{"compound": "amorphous InGaZnO4 with a low mass density of 4.75 g cm⁻³", "system": "metal atom (of those within 4 Å) whose 1s level changes most at interstitial H (charge +1)", "method": "r2SCAN", "remark": "such values missed their lab check; a learned potential made the glass; some sites include a lasting rearrangement of the glass", "mean absolute ⁷¹Ga NQCC (C_Q) across 10 sites where that atom is Ga [MHz]": 20.3, "minimum magnitude of C_Q(⁷¹Ga) over 10 such Ga sites [MHz]": 13.2, "⁷¹Ga QCC magnitude (C_Q), max. of 10 sites where the metal is Ga [MHz]": 27.1, "1σ spread in the absolute ⁷¹Ga quadrupole coupling constant C_Q across 10 sites where the atom is Ga [MHz]": 4.4}